At the B3LYP level, ZnTlAlSe3Te (P1) (-1.5% biaxial strain in the (001) plane, other dimensions held) shows a calculated band gap of 1.6 eV.
According to optB88-vdW, ordered Cd₀.₂₅Hg₀.₂₅Zn₀.₅Se (Amm2, no. 38) has a calculated band gap of 0.2 eV.
Measurements on unstrained PtGe2 (Pnnm) find a band gap of 0 eV (metallic, no gap). At the HSE level, platinum digermanide (PtGe₂) (Pnnm, no. 58) ((001) plane strained biaxially by -2%) shows a calculated band gap of 0.0 eV.
Measurements on unstrained CoGe2 (phase not stated) find a band gap of 0 eV (metallic, no gap). According to SCAN+rVV10, CoGe2 (Fm-3m) (on the lattice of CoSi2) has a calculated band gap of 0.0 eV.
According to HISS, ZnAl₄As₄S (R3m, no. 160) has a calculated band gap of 2.4 eV.
According to r²SCAN, LuCuO₂ (R3̄m, no. 166) ((101̄0) plane strained biaxially by -1%) has a calculated band gap of 2.8 eV.
At the HSE level, ilmenite-type sodium manganese trichloride shows a calculated band gap of 5.2 eV.
According to N12-SX, SrCaAuP (F4̄3m, no. 216) has a calculated band gap of 0.8 eV.
At the GW (G₀W₀@PBEsol) level, Na₂SrAsF (P4/mmm, no. 123) shows a calculated band gap of 1.4 eV.
According to DFT-LDA, ordered Hf₀.₅Zr₀.₅SnSe₄ (P1̄, no. 2) has a calculated band gap of 0.0 eV.
According to HSE, WSiC₂ (Pmc2₁, no. 26) (in the unit cell of TiSiC₂) has a calculated band gap of 0.0 eV.
At the HSE level, CaNi₃ZnAl (P2/m, no. 10) (under uniaxial strain of -1% in the [100] direction) shows a calculated band gap of 0.0 eV.
At the AM05 level, In₃SbSeS (Cmcm, no. 63) shows a calculated band gap of 0.0 eV.
According to SOGGA, TaTiNb4Si4 (P4/m) (+1% biaxial strain in the (001) plane) has a calculated band gap of 0.0 eV.
According to HSE, Mn₅HgS₂Te₄ (P3m1, no. 156) (in the unit cell of Cd₅HgS₂Te₄) has a calculated band gap of 0.8 eV.
At the HSE level, Ag2ScF5 (Immm) shows a calculated band gap of 3.5 eV.
According to AM05, Co₂AgAl (P3m1, no. 156) (under uniaxial strain of +2% in the [11̄00] direction) has a calculated band gap of 0.0 eV.
According to vdW-DF-cx, SrCa3S4 (Cmmm) has a calculated band gap of 2.3 eV.
At the r2SCANh level, ordered Cd₀.₇₅Zn₀.₂₅S (P4̄3m, no. 215) shows a calculated band gap of 2.3 eV.
According to WC, TlInCl₃ (R3, no. 146) (+1.5% biaxial strain in (0001), no Poisson relaxation) has a calculated band gap of 2.0 eV.
At the GGA-PBEsol level, Be₃ZnSeTe₃ (Pm, no. 6) ((100) plane strained biaxially by -1%) shows a calculated band gap of 1.4 eV.
According to HSE, Rh3Sb (P63/mmc) has a calculated band gap of 0.0 eV.
At the HSE level, ordered Sc₀.₅In₀.₅N (Pmmn, no. 59) shows a calculated band gap of 2.9 eV.
At the HSE level, Ta₅Ru (P4/mmm, no. 123) shows a calculated band gap of 0.0 eV.
At the r²SCAN level, RbY2CsS4 (P-6m2) shows a calculated band gap of 2.7 eV.
According to r²SCAN, Cd2Hg3Te5 (R3m) (-3% biaxial strain in the (0001) plane) (remark: doubtful: the gap is so narrow that the bands may be crossed or inverted) has a calculated band gap of 0.0 eV.
At the evGW0@r2SCAN level, Sr₂CdH₆ (Fm3̄m, no. 225) shows a calculated band gap of 2.9 eV.
According to r2SCAN0+SOC, ZnPb₃O₄ (Pmm2, no. 25) has a calculated band gap of 3.3 eV.
According to r²SCAN, Sr₂Ni₃ (Immm, no. 71) has a calculated band gap of 0.0 eV.
At the HSE level, PtHg5 (Cmmm) (remark: doubtful: it relaxed to a cell whose proportions differ from the given one's by over 8%) shows a calculated band gap of 0.0 eV.
According to CAM-B3LYP, ScLuTe₃ (Cmc2₁, no. 36) has a calculated band gap of 3.8 eV.
At the SCAN0 level, InGaPSb (Pmm2) (+3% uniaxial strain along [100]) shows a calculated band gap of 1.4 eV.